PBE predicts that Mn2Fe4Co3Sn in R3m, rhombohedral has a density of 8.43 g/cm³, an energy above competing phases of 62 meV/atom, a cohesive energy of 4.56 eV/atom and a states at Fermi level of 0.69 per eV per atom.